Calculated properties

Ir$_{2}$VTa (space group P4/mmm, no. 123), 2/2 superlattice
functional: DFT (PBEsol)
heat of formation: -0.52 eV/atom

Ni$_{2}$TiSiGe (space group I4mm, no. 107), 1/1 superlattice
functional: r2SCAN-L
remark: doubtful: it includes the strain energy of another functional's geometry
heat of formation: -0.44 eV/atom

ZrGe (space group Pnma)
functional: r2SCAN meta-GGA
heat of formation: -0.88 eV/atom

PtNiGe$_{4}$ (space group P2/m, no. 10), 1/1 superlattice
functional: SevenNet-0 (machine-learned potential)
heat of formation: -0.27 eV/atom

CuBa$_{2}$As (space group Fm$\bar{3}$m, no. 225)
functional: SevenNet-0 (machine-learned potential)
heat of formation: -0.58 eV/atom

SnTi$_{3}$ (space group Pm$\bar{3}$m, no. 221)
functional: r2SCAN meta-GGA
heat of formation: -0.30 eV/atom

In$_{2}$Pd$_{2}$Co$_{2}$TiHf (space group P4/nmm, no. 129), 2/2 superlattice
functional: DFT (PBEsol)
heat of formation: -0.49 eV/atom

A15 Nb$_{3}$Si
functional: DFT (PBEsol)
heat of formation: -0.42 eV/atom